hydrolytic Ti–N bond scission by H2O in aqueous solution (oxidised titanium nitride surface modelled as a Ti(OH)3-NHTi(OH)3 cluster), neat H₂O, hydrolytic route, 3 added explicit H₂O by LC-ωPBE-D3(BJ)/SMD//B3LYP-D4 (remark: this method missed its lab check; the metal has fewer neighbors than in many solids, so may react far more easily than its film; the metal may hold too few waters; ωB97M-V's barriers on metals are below measured ones; forms with a further bridge, which can be much lower, were left out) → overall free-energy barrier ΔG‡ (25 °C, largest climb from the reactants or any earlier minimum) 22.5 kJ mol⁻¹, log10 k (Eyring, per bond, k in s⁻¹, 25 °C, pure water) 8.8
amorphous In-Ga-Zn oxide (In:Ga:Zn = 5:1:3), O atom (bonded to 2 In, 1 Ga and 1 Zn; 2.86 Å from the defect) at an O vacancy holding two H (charge 0; as two H on metals; the missing O was bonded to 2 In and 1 Zn; nearest metals In at 2.1 Å, In at 2.1 Å, Zn at 2.2 Å, In at 3.2 Å and Zn at 3.2 Å) by HSE06 on r2SCAN geometries (remark: such values missed their lab check; a learned potential made the glass) → ¹⁷O NMR quadrupolar coupling parameter C_Q -1.39 MHz
AlHMe2 adsorbed on fluorinated monoclinic HfO2(-111), with 18.3 F per nm², coverage 0.76 per nm², reacted: split into AlCH3 (on F) and CH4 (unbound), 1 Al-H and 1 Al-C bonds opened and 1 C-H bond formed by ωB97M-V//r2SCAN+rVV10 (remark: not checked against measurements; counts from the monomer, though the vapour can be largely dimers; the surface is metastable, as it has a lower form; other products may be lower) → adsorption energy of the reacted state relative to the gas-phase molecule (negative if exothermic) -1.52 eV
dissociation step *CH2C(C)C → *CH2CC + *C on the (0001) facet of Ru by harmonic transition-state theory on optB88-vdW//rev-vdW-DF2 (remark: the same calculation in rev-vdW-DF2 missed its lab check on barriers) → log10 of the forward rate coefficient in s⁻¹ at 200 °C 9.2, log10 of the forward rate coefficient in s⁻¹ at 300 °C 10.0, log10 of the forward rate coefficient in s⁻¹ at 400 °C 10.5, lg(k_rev/s⁻¹) at 300 °C, site-normalised, unit coverages 3.1
amorphous ZrO2, one N2 molecule by r2SCAN on r2SCAN+rVV10 geometries (remark: not checked against measurements; a learned potential made the glass; for the intact gas, which may also react with the glass; in some cells one of the path's saddles is unconfirmed, so the barrier may be too low, or a lower path may be missing) → median permeation barrier over 5 cells (highest point on the lowest-barrier path through the glass, relative to the free gas) 5.19 eV, median migration energy E_m of 5 model cells (deepest site to the peak of the lowest-barrier path across the glass) 3.58 eV
gas-phase dissociative ionization e⁻ + InCl3(NMe3) → InCl3 + NMe3⁺ + 2 e⁻ by r2SCAN-D4//ωB97X-D3(BJ) (remark: not checked against measurements) → 0 K thermochemical threshold energy 9.01 eV
aqueous equilibrium [Sb(OH)3] + HSO4⁻ + H⁺ ⇌ [Sb(SO4)(OH)(H2O)2], ligand, in any protonation state: sulfate by LC-ωPBE-D3(BJ)/SMD//B3LYP-D4 with no outer waters and a literature proton hydration energy (remark: not checked against measurements, and ωB97M-V/SMD's mean absolute error on binding constants is 8.1 log units) → decadic logarithm of K_eq at 25 °C -2.7
Si–N bond-breaking reaction between HF2⁻ and a cluster mimicking silicon nitride (SiH(OH)2-NHSiH3) under aqueous conditions, associative attack at 1 molar etchant, with 3 more water molecules included explicitly by B3LYP-D4/C-PCM (remark: this method missed its lab check; ωB97M-V's Si-N barriers are far below those from measured etch rates) → ΔG(lower → upper point) at T = 25 °C using the barrier-determining pair from ωB97M-V 63.2 kJ mol⁻¹